| Compound | System | Theory | Bromine-hafnium distance in the transition-state geometry, for the bond that forms [Å] | Boron-oxygen distance in the transition-state geometry, for the bond that forms [Å] | B-Br separation at the saddle point (bond broken in the reaction) [Å] | Lower bound on the imaginary-mode wavenumber of the transition state [cm^-1] |
|---|---|---|---|---|---|---|
| unmodified (-111) face of monoclinic-phase HfO2 | ligand transfer O* + BBr3 → O-BBr2* + Br*, which hands Br to a top Hf atom (originally bonded to 6 O), 1.31 nm² cell | r2SCAN+rVV10 | 2.67 | 1.33 | 3.04 | 29 |